DFT results

## O7 Si2 V2 [Fd-3m, cubic], N_O (next to 2 Si), 1 in 28
PBEsol results
total magnetic moment per cell: 15 μB
largest atomic spin magnetic moment: 1.645 μB